Computed values

amorphous InGaZnO<sub>4</sub> generated with a cooling rate of 3 K/ps, Zn atom (neighbours O at 1.97, 2.02, 2.04 and 2.06 Å; nearest metal Zn at 2.80 Å; 4.6 Å from the defect) at an O vacancy (charge +1; the missing O was bonded to 1 Ga and 3 Zn; nearest metals Ga at 1.8 Å, Zn at 2.1 Å, Zn at 2.9 Å, Zn at 3.1 Å and Ga at 3.3 Å)
functional: HSE06 on r²SCAN geometries
remark: not checked against measurements; a learned potential made the glass; it may ionize in a larger cell; the isotropic part lacks core polarization; this form is never the stable one in HSE06
⁶⁷Zn isotropic hyperfine parameter A<sub>iso</sub>: 14.0 MHz
⁶⁷Zn HFC tensor principal value of least magnitude: 13.3 MHz
⁶⁷Zn hyperfine tensor eigenvalue of second-largest magnitude: 13.6 MHz
⁶⁷Zn hyperfine principal value (largest in magnitude): 15.0 MHz

amorphous GaZnO_x (Ga/Zn = 1/5), Zn atom (neighbours O at 1.91, 1.95 and 1.95 Å; nearest metal Zn at 2.77 Å; 3.96 Å from the defect) at an O vacancy holding one H (charge 0; as H on metal; the missing O was bonded to 4 Zn; nearest metals Zn at 1.8 Å, Zn at 1.8 Å, Zn at 2.2 Å, Zn at 2.7 Å and Zn at 3.3 Å)
functional: LAK on r²SCAN geometries
remark: not checked against measurements; a learned potential made the glass; it may ionize in a larger cell; the isotropic part lacks core polarization; this form is never the stable one in HSE06
⁶⁷Zn isotropic hyperfine parameter A<sub>iso</sub>: 174 MHz
⁶⁷Zn HFC tensor principal value of least magnitude: 163 MHz
⁶⁷Zn hyperfine tensor eigenvalue of second-largest magnitude: 164 MHz
⁶⁷Zn hyperfine principal value (largest in magnitude): 196 MHz

amorphous GaZnO_x (Ga/Zn = 1/2), Zn atom (neighbours O at 1.84, 1.85 and 1.94 Å; nearest metal Zn at 2.74 Å; 2.49 Å from the defect) at an O vacancy (charge +1; the missing O was bonded to 1 Ga and 2 Zn; nearest metals Zn at 1.7 Å, Ga at 1.9 Å, Zn at 2.5 Å, Zn at 3.4 Å and Zn at 3.4 Å)
functional: HSE06 on r²SCAN geometries
remark: not checked against measurements; a learned potential made the glass; the isotropic part lacks core polarization; this form is never the stable one in HSE06
⁶⁷Zn isotropic hyperfine parameter A<sub>iso</sub>: -4.2 MHz
⁶⁷Zn HFC tensor principal value of least magnitude: -2.9 MHz
⁶⁷Zn hyperfine tensor eigenvalue of second-largest magnitude: -4.6 MHz
⁶⁷Zn hyperfine principal value (largest in magnitude): -5.1 MHz

amorphous In-Ga-Zn oxide (In:Ga:Zn = 1:3:6), Zn atom (neighbours O at 1.95, 1.97, 1.99 and 2.05 Å; nearest metal Zn at 3.03 Å; 4.53 Å from the defect) at an O vacancy (charge +1; the missing O was bonded to 2 Ga and 2 Zn; nearest metals Ga at 1.8 Å, Zn at 1.9 Å, Ga at 2.4 Å, Zn at 2.4 Å and Ga at 3.5 Å)
functional: r²SCAN
remark: not checked against measurements; a learned potential made the glass; the isotropic part lacks core polarization; this form is never the stable one in HSE06
⁶⁷Zn isotropic hyperfine parameter A<sub>iso</sub>: 7.8 MHz
⁶⁷Zn HFC tensor principal value of least magnitude: 7.1 MHz
⁶⁷Zn hyperfine tensor eigenvalue of second-largest magnitude: 7.6 MHz
⁶⁷Zn hyperfine principal value (largest in magnitude): 8.7 MHz